Calculated properties

Q: What does r²SCAN give for Ga_Rh (q = 0) in Sc3RuRh2Ga3 (space group P-62m) (27-atom supercell)?
A: The density of states within about 0.4 eV of the Fermi energy is 0.622 states/eV per atom.

Q: What does r²SCAN give for Ga_Sn in Au4In2SnSb (space group I4/mmm) (1 in every 4 substituted) (remark: doubtful)?
A: The density of states within about 0.4 eV of the Fermi energy is 0.355 states/eV per atom.

Task: estimate the LDA result for Pb_In in Mg2AuIn (space group P4/mmm) (1 in every 8 substituted).
Answer: density of states within about 0.4 eV of the Fermi energy 0.351 states/eV per atom

Task: estimate the OFR2 result for Cu_Ni (site 2 of 4) in Pt3PdNi4 (space group P4mm) (x_Cu = 25%).
Answer: density of states within about 0.4 eV of the Fermi energy 1.139 states/eV per atom, near-EF spin polarization -37.82 %, net spin magnetisation per cell 3.432 μ_B and maximum local spin moment 0.898 μ_B

Q: What does PBEsol give for In substituting for Ta in Ta3Sn (space group Pm-3n) (1 in 24)?
A: The density of states within about 0.4 eV of the Fermi energy is 0.788 states/eV per atom.

Task: estimate the optPBE-vdW result for a neutral Zn vacancy in La3ZnO (space group Imma) (30-atom cell).
Answer: density of states within about 0.4 eV of the Fermi energy 0.886 states/eV per atom

Q: What does PBEsol give for Vac_Al (q = 0) (next to 12 Al) in NiAl7 (space group Fm-3m) (64-atom supercell) (remark: doubtful)?
A: The density of states within about 0.4 eV of the Fermi energy is 0.459 states/eV per atom.

Task: estimate the r²SCAN result for SrPt3Si2 (space group P6/mmm).
Answer: density of states within about 0.4 eV of the Fermi energy 0.473 states/eV per atom

Q: What does HSE06 give for W substituting for Nb in cubic perovskite BaNbO3 (space group Pm-3m) (1 in 7)?
A: The density of states within about 0.4 eV of the Fermi energy is 0.212 states/eV per atom.

Q: What does rev-vdW-DF2 give for BaNi2SnSb (space group P4/nmm)?
A: The density of states within about 0.4 eV of the Fermi energy is 0.734 states/eV per atom.

Q: What does MS1 give for Vac_As (q = 0) (4-fold site) in Y2Ni4CuAs3 (space group P-4m2) (30-atom supercell) (remark: doubtful: the average over energy may be far from the value at the Fermi level itself, and can even change the other way)?
A: The density of states within about 0.4 eV of the Fermi energy is 0.628 states/eV per atom.

Task: estimate the r²SCAN result for Mn_V (q = 0) (14-fold site) in V3WMn4 (space group Pmmm) (32-atom supercell) (remark: doubtful).
Answer: density of states within about 0.4 eV of the Fermi energy 0.562 states/eV per atom, near-EF spin polarization -8.95 %, net spin magnetisation per cell 5.407 μ_B and maximum local spin moment 3.362 μ_B

Task: estimate the vdW-DF-C09 result for WAs (space group Cmcm).
Answer: density of states within about 0.4 eV of the Fermi energy 0.556 states/eV per atom

Q: What does HSE06 give for Ca4LaSe5 (space group I4/mmm)?
A: The density of states within about 0.4 eV of the Fermi energy is 0.148 states/eV per atom.

Q: What does PBEsol give for Zr_Ge (q = 0) in Zr3Ge (space group P1) (32-atom supercell)?
A: The density of states within about 0.4 eV of the Fermi energy is 0.986 states/eV per atom.

Q: What does AM05 give for Pt_i (q = 0) in Pt7PdGe2Si6 (space group Pm) (32-atom supercell)?
A: The density of states within about 0.4 eV of the Fermi energy is 0.254 states/eV per atom.